Simulation summary

revPBE predicts that a silicon atom occupying a nitrogen lattice site (site 2 of 4) in YSc4GaN6 (space group P2/m, No. 10) (1/12 substitution) (remark: doubtful: it includes the strain energy of another functional's geometry) has a substitution energy of 4.18 eV. r2SCAN+D3(BJ)-ATM gives a neutral N vacancy (next to 2 Ge and 1 Si) in Ge5SiN8 (space group I-4) (28-atom cell) a net spin moment of the cell of 1 μB and a largest spin moment on one atom of 0.099 μB. PBE gives Sc2Nb2Al3GaSb4 (space group Cm) a density of states within about 0.4 eV of the Fermi level of 0.422 states/eV per atom. PBE gives an iodine atom occupying a chlorine lattice site (site 2 of 2) in CsRbO6Cl2 (space group R3m, No. 160) (1/6 substitution) (remark: doubtful) a substitution energy of -1.00 eV. revPBE+D3(BJ) gives a neutral Te vacancy in Li3BaGaTe4 (space group P-43m) (36-atom cell, from the pure elements) (remark: doubtful: it includes the strain energy of another functional's geometry) a formation energy of 0.51 eV. PBEsol predicts that a sheet of BiSbSeS2 has an electron affinity of 5.26 eV. revPBE gives the (001) facet of Te11Se (space group C2, No. 5) (film thickness 5.9 Å) an electron affinity of 3.69 eV. Stillinger-Weber (force field) predicts that the (100) facet of Zn2SeS (space group Pmn21, No. 31) (film thickness 7.8 Å) has a surface energy of 1.04 J/m².